Computed values

amorphous La2Si2O7, reaction La-O + HBr → La-Br + H-O of one molecule with one La-O bond, at one 2.4 Å bond picked for a low transition state, with the attacked La bonded to 9 O, and the leaving O to 1 Si and 2 La at angles of 103° and 134° to the bond; PBE0-D3(BJ) on r2SCAN+rVV10 geometries (remark: the same calculation in r2SCAN+rVV10 missed its lab check on reaction energies; a learned potential made the glass; other bonds change too; the search is unsure in glasses with a metal; the molecule falls apart with no barrier; the attacked bond doesn't fully break); overall reaction energy from the free gas molecule and guest-free glass to the product (negative if downhill) -1.69 eV
H-terminated Ge(110) (one H per surface Ge atom), etch step (*Ge)(*GeH)2GeF + HCl(g) → (*GeH)2GeClF + *GeH (HCl breaking the Ge-Ge back bond), 1.36 nm² supercell; transition-state theory on RPBE//r2SCAN+rVV10 (remark: r2SCAN+rVV10 missed its lab check on barriers); log10 of the rate of passage through the TS in s⁻¹ per free site from the gas-phase reactant at 1 Torr and 25 °C -28.5; log10 of the rate of passage through the TS in s⁻¹ per free site from the gas-phase reactant at 1 Torr and 250 °C -14.8; log10 of the rate of passage through the TS in s⁻¹ per free site from the gas-phase reactant at 1 Torr and 600 °C -7.4
2-atom Nb cluster on TiN(111) terminated by a complete F layer at the positions of the next N layer, putative global minimum, including any reaction with the surface; r2SCAN+rVV10 (remark: it reacts with the surface, and a lower structure may well be missing; an idealized termination); r_min(Nb-Nb) within the cluster 2.41 Å; shortest distance to a surface F atom 1.97 Å; net Bader charge of the cluster 1.22 e; Hirshfeld net spin population N↑ − N↓ of the cluster 0.0 μB; adhesion energy from a single-point free-cluster reference at the supported geometry (positive if bound) 4.92 eV
SiO₂(101) (α-cristobalite, 4.9 NH₂ nm⁻²), Cl atom (in AlCl2; bonded to Al; one of 2 alike) of the adsorbed product of the step N-H* + AlCl3 → N-AlCl2* + HCl, surface concentration Γ = 0.61 nm⁻²; r2SCAN+rVV10 (remark: one of several forms of this termination; the surface is metastable, as it has a lower form; the product may have lower forms); bond length d(Cl-Al) 2.14 Å; Δz above the uppermost heavy atom of the adsorbate-free surface 2.3 Å
clean, adatom-reconstructed silicon(111)-2×2 surface, band of the rock of SiH2 bonded to Cl and Si (mixed with the motion of the slab's own bonds; one mode per cell) at the reacting site after the step SiH2Cl2(g) → SiH2Cl* + Cl* (at an adatom and the nearest rest atom (bare Si and bare Si)), 1.5 nm² supercell; r2SCAN+rVV10 (remark: not checked against measurements; the product may have lower forms); infrared intensity per cell for polarization perpendicular to the surface 0.0 km/mol
bare Ir(111), surface Ir atom (bonded to 9 Ir, and to W of the adsorbate; 0.1 Å above the adsorbate-free surface's top heavy atom) beside the adsorbed product of the step WCl5 → WCl4* + Cl*, coverage 0.98 per nm²; r2SCAN+rVV10 (remark: the product may have lower forms); minimum Ir–Ir bond length 2.68 Å; longest Ir–Ir bond length 2.82 Å; substrate–adsorbate bond distance d(Ir–W) 2.34 Å
SnO₂ (space group P42/mnm) with 2.08% of the Sn atoms replaced by P (5.7×10²⁰ cm⁻³), periodic dopants in the neutral charge state, lattice vectors of the r2SCAN-relaxed undoped host, spin-orbit effects omitted; LAK on r2SCAN geometries (remark: not checked against measurements); Fermi level position with respect to the conduction band edge (EF − Ec) 0.869 eV
hexagonal La₂O₃, Mg on the La site, atoms exchanged with reservoirs of the pure elements; rev-vdW-DF2 with HSE06 band edges (remark: not checked against measurements); midgap formation energy 3.07 eV; preferred defect charge q with the electron chemical potential at mid-gap -1 e
β-Si₃N₄(0001) surface terminated with 6.0 NH₂ and 6.0 NH per nm², band of the rock of CH3 bonded to N (the lower in wavenumber of 2 such; 2 modes per cell) at the reacting site before the step N-Hf(NH2)(NEtMe)2* + NH3 → N-Hf(NH2)2(NEtMe)* + HNEtMe (earlier: Hf(NEtMe)4 binds at N-H and loses NEtMe as HNEtMe, then NH3 replaces the grafted group's NEtMe with NH2, releasing HNEtMe), 1.5 nm² supercell; DFT (PBEsol) (remark: such values missed their lab check in r2SCAN+rVV10); intensity-weighted mean harmonic frequency 1074 1/cm
V_O near the Si₂N₂O/Si(001) interface, z = 4.0 Å into a-Si₂N₂O (z = 0 at interface 1), bonding neighbors: 2 Si; DFT (r2SCAN) (remark: one site in one model; shallow levels aren't counted); thermodynamically stable charge state across the entire band gap of Si 0.00 e
non-crystalline In₂O₃, In atom (with a share of the trapped electrons; neighbours O at 2.06, 2.13, 2.19 and 2.29 Å; nearest metal In at 2.93 Å; 2.93 Å from the defect) at interstitial H (charge -1; as a hydroxyl; nearest metals In at 2.4 Å, In at 2.6 Å, In at 2.6 Å, In at 2.9 Å and In at 2.9 Å); r2SCAN ΔSCF (remark: not checked against measurements; a learned potential made the glass; it may ionize in a larger cell; metals trap two of the electrons, and in HSE06 such forms are almost never as stable as charge +1; includes a lasting rearrangement of the glass; without the cell's charged background, about 0.2 eV higher per unit of positive charge); XPS chemical shift ΔEb of the In 3d level relative to its mean in the defect-free film -0.27 eV
glassy HfSiO₄, reaction Si-O + NH3 → Si-NH2 + H-O of one molecule with one Si-O bond, at one 1.59 Å bond selected for low product energy, attacked Si coordinated by 4 O, leaving O by 1 Si and 1 Hf, Si–O–Hf angle 103°; r2SCAN+rVV10 (remark: a learned potential made the glass; other bonds change too); ZPE-corrected minus uncorrected reaction energy (both measured from the free gas and the empty glass) 0.12 eV
monoclinic ZrO₂, Ge on the Zr site next to N on the O site, charge 0, spin 1/2, on the O site with 3 Zr at a mean 2.09 Å, about C1 symmetry, nucleus: N with 1 Ge at 1.93 Å and 2 Zr at 2.25 to 2.28 Å, part of the defect and with the most spin; PBEsol on HSE06 geometries (remark: this charge is never the stable one); isotropic part of the nitrogen-14 hyperfine tensor 19.2 MHz; axial part b of the ¹⁴N hyperfine interaction (A∥ = a_iso + 2b) 35.6 MHz; CQ(¹⁴N) 4.91 MHz; Voronoi atomic spin population ρ 0.827 electrons
substitutional Cl on the O site in amorphous Ga-Zn-O (Ga:Zn = 1:1), mean value over the sites; hybrid DFT (HSE06) (remark: a learned potential made the glass; not checked against measurements; some of its traps are shallow in r2SCAN, and may ionise in a larger cell); transition level (-/+) below Ec -0.10 eV
an O vacancy with added H near the interface of orthorhombic Hf0.5Zr0.5O2(100) on amorphous SiO2, 5.9 Å into the orthorhombic Hf0.5Zr0.5O2 from interface 1; hybrid DFT (HSE06) (remark: one site in one model; shallow levels aren't counted; the passivant doesn't stay bonded at the defect; a nearby site is lower; a lower state of another sort isn't counted; its depth differs with its charge); most stable charge state for EF at the valence band maximum of orthorhombic Hf₀.₅Zr₀.₅O₂ 3 e; preferred charge state with EF at the bottom of the conduction band of orthorhombic Hf₀.₅Zr₀.₅O₂ -1 e
rutile SnO₂ (P4₂/mnm), Bi on the Sn site, charge 0, spin 1/2, about D2h symmetry, nucleus: Bi with 6 O at 2.16 to 2.18 Å, part of the defect and with the most spin; DD-PBE0 on HSE06 geometries; Voronoi atomic spin population ρ 0.221 electrons
the reaction MoH2Cp2(g) + 2/3 Si3H8(g) → MoSi2(s) + 2 CpH(g) + 8/3 H2(g); ωB97M-V with measured sublimation enthalpies and rev-vdW-DF2's formation energy of the solid (remark: this method missed its lab check); enthalpy change of the reaction at 298 K -2.31 eV
w-AlN, Hf on the Al site next to interstitial H, charge -1, spin 1/2, about C1 symmetry, nucleus: Al with 4 N at 1.87 to 1.90 Å, 5.38 Å from the atom with the most spin; hybrid DFT (HSE06); aluminum-27 nuclear quadrupole coupling eQV_zz/h 2.51 MHz; EFG asymmetry parameter η 0.83; Voronoi atomic spin population ρ 0.009 electrons; s-orbital spin population in the atom's PAW sphere 0.003 electrons; local p-channel spin population (PAW-sphere projection) 0.003 electrons; d-projected spin magnetization within the atom's PAW sphere 0.001 electrons
amorphous InGaZnO4 (cooled at 3 K/ps), O atom (of a hydroxyl; neighbours Ga at 1.85 Å (which has 4 O), Ga at 2.14 Å (5 O); H at 0.992 Å; 0.99 Å from the defect) at interstitial H (charge +1; as a hydroxyl; nearest metals Ga at 2.3 Å, Ga at 2.6 Å, In at 2.8 Å, In at 3.1 Å and In at 3.1 Å); r2SCAN with a full core hole (remark: such values missed their lab check; a learned potential made the glass); ΔE_onset (O K-edge XAS, relative to the same atom without the defect) 1.29 eV; shift in the center of gravity of the O K-edge absorption relative to the same atom without the defect 0.74 eV
In-Ga-O in the amorphous phase (In:Ga at. ratio 3:1), Ga atom (neighbours O at 1.83, 1.87 and 1.96 Å; H at 1.53 Å; nearest metal In at 3.04 Å; 1.53 Å from the defect) at an O vacancy holding two H (charge 0; as two H on metals; the missing O was bonded to 2 In and 2 Ga; nearest metals Ga at 1.8 Å, In at 2.3 Å, Ga at 2.5 Å, In at 2.6 Å and Ga at 3.5 Å); HSE06 on r2SCAN geometries (remark: such values missed their lab check; a learned potential made the glass; the sign means little, as η is near 1); NQCC C_Q for Ga-71 25.9 MHz; EFG asymmetry parameter η 0.96
4H-SiC, Sc on the Si site next to a Si antisite on the C site, 4H polytype, charge 0, spin 1/2, on the quasi-cubic site of C and the quasi-cubic site of Si, about C3v symmetry, nucleus: Si with 4 C at 1.90 Å, 3.22 Å from the atom with the most spin; hybrid DFT (HSE06); Voronoi atomic spin population ρ 0.004 electrons; s-orbital spin population in the atom's PAW sphere 0.003 electrons; local p-channel spin population (PAW-sphere projection) -0.001 electrons
[Pb(C₃H₂O₄)₂(H₂O)]²⁻ dianion in the aqueous phase, distorted seesaw, singlet, ligand bound by 3 carboxyl O; ligand, in any protonation state: malonate; B3LYP-D4/C-PCM with no outer waters; highest normal-mode frequency (harmonic) 3811 1/cm
α-quartz GeO₂, F on the O site next to Si on the Ge site, q = 0, S = 1/2, approximately C1 symmetry; hybrid DFT (HSE06) (remark: this charge is never the stable one); total spin population on the F atoms 0.09 electrons; total spin population on the Ge atoms 0.52 electrons; total spin population on the O atoms 0.39 electrons; total spin population on the Si atoms 0.00 electrons
Cl on O's site in amorphous In-Zn oxide (In:Zn = 1:5), at an O site originally bonded to In at 2.04 Å, In at 2.08 Å, In at 2.13 Å, Fermi level at the conduction band minimum, against ½Cl2 and ½O2; hybrid DFT (HSE06) (remark: a learned potential made the glass; not checked against measurements; one site in one model; the ion has left its site, so it's more like an interstitial near a neutral vacancy); E_form, charge state -1 1.93 eV
one Sc atom on free-standing pristine monolayer 1T-PtS2; rev-vdW-DF2 on r2SCAN+rVV10 geometries (remark: the same calculation in r2SCAN+rVV10 missed its lab check; at its deepest site the atom has taken the place of one Pt, which it pushed off); binding strength at the deepest site, measured from the isolated atom (positive if bound) 5.88 eV
polar orthorhombic Hf₀.₅Zr₀.₅O₂ (space group Pca2_1) with 6.25% of the cations replaced by Mg and 6.25% by W, unstressed, disorder represented by a single Hf₁₄Zr₁₄Mg₂W₂O₆₄ quasirandom cell; r2SCAN+rVV10 (remark: not checked against measurements); isotropic aggregate bulk modulus, (KV + KR)/2 199 GPa; polycrystalline shear modulus in the Hill approximation 106 GPa
anatase TiO₂ (I4₁/amd), Ni on the Ti site, μ_tot(q = +2) = 2 μB, μ_tot(q = +1) = 1 μB; hybrid DFT (HSE06) (remark: the same atoms are lower as another defect; from an extrapolated curve; such barriers missed their lab check, and real ones can be far lower); Eb (Marcus), electron capture, q = +2 0.78 eV
Si₃H₈(ads) on TiSi₂(111) (C54 phase, Si-terminated, precovered with N(CH₃)₂ at 3.7 × 10¹⁴ cm⁻²), 1.36 nm² surface supercell; rev-vdW-DF2 (remark: this method missed its lab check on clean surfaces; an adsorbed state may be short-lived; it may split as it lands); Ead (negative = bound) -0.42 eV
monoclinic HfO₂(1̄11), initially bare, with O replaced by 2 Br at 3.1 per nm², recoil ejection of HfBr2 from the surface, Hf at z_top − 2.50 Å (z_top = highest atom), HfBr₂ kicked as one unit along the outward normal with its shared ligands, bonded to the surface via 4 Hf-O and 3 Br-Hf, A = 1.31 nm², T = 0 K, 30.62 eV recoil, single trajectory, fragment = kicked atoms + ligands that went with them − any that came off; r2SCAN molecular dynamics; rise of the departing fragment at 114 fs 3.56 Å; rise of the departing fragment at 137.74 fs 4.01 Å; rise of the departing fragment at 168.04 fs 4.53 Å; rise of the departing fragment at 197.65 fs 5.01 Å; rise of the departing fragment at 233.07 fs 5.50 Å; rise of the departing fragment at 271.27 fs 6.00 Å
CuAu-I GaAlAs₂, Pd on the Ga site, atomically ordered alloy; hybrid DFT (HSE06) (remark: less sure for a partly filled d or f shell); donor level (0/+) above Ev 0.24 eV; donor ionization energy (0/+) 1.60 eV; acceptor ionization energy (-/0) 0.67 eV; acceptor level (-/0) below Ec 1.18 eV; double acceptor level (2-/-) above Ev 1.36 eV; double acceptor level (2-/-) below Ec 0.49 eV
gas-phase reaction Rh(CH₂CHCH₂)₃ + CH₃SH → Rh(CH₂CHCH₂)₂(CH₃S) + CH₃CHCH₂; r2SCAN-D4//ωB97X-D3(BJ) (remark: the same calculation in ωB97M-V missed its lab check on transition metals' reaction enthalpies); ΔH of reaction at 298 K -20.6 kJ mol⁻¹
wurtzite GaN, Mn on the Ga site next to Si on the Ga site, energetically preferred configuration in each charge state; DFT (r2SCAN) (remark: not checked against measurements); defect relaxation volume for q = 0 -1.6 Å^3; formation energy sensitivity to equibiaxial tensile strain in the (001) plane for the defect with charge 0, ∂E_form/∂ε 41 meV/%; dE_f/dε (uniaxial stress ∥ [100], tensile ε > 0, q = 0) 14 meV/%